DFT results

AlB$_2$N$_3$, sheet by GGA-PBE (remark: doubtful: the cell and its end members may not have kept one structure) → energy of mixing from BN and AlN as such sheets 122.4 meV/atom
Al$_3$BN$_4$, sheet by PBE+D3 (remark: doubtful: the cell and its end members may not have kept one structure) → energy of mixing from BN and AlN as such sheets 197.5 meV/atom
AlBN$_2$, sheet by GGA-PBEsol (remark: doubtful: the cell and its end members may not have kept one structure) → energy of mixing from BN and AlN as such sheets 285.9 meV/atom
AlB3N4, sheet by rSCAN (remark: doubtful: the cell and its end members may not have kept one structure) → energy of mixing from BN and AlN as such sheets 273.9 meV/atom